Calculations on Li3NaC2O6 [C2/m] with DFT-PBE (remark: doubtful) yield a directional harmonic mean hole mass ⟨1/mh*⟩⁻¹ of 2.737 m_e.